When Nb<sub>4</sub>AsP<sub>3</sub> [Pmm2, orthorhombic] is calculated with PBEsol, the lowest optical phonon at the zone centre (negative if imaginary) is 87.76 cm⁻¹.
When AlIn<sub>3</sub>P<sub>3</sub>Sb [Pm, monoclinic] (uniaxial [100] strain of +1.2%) is calculated with PET-MAD-S 1.6 (machine-learned potential), the energy relative to the unstrained cell is 0.651 meV/atom and the uniaxial stress, positive in tension is 0.665 GPa.